formula; space group; theory; computed energy band gap [eV]
tetragonal lanthanum lutetium aluminum oxide LaLuAl2O6; I-42m; DFT-PBE; 3.97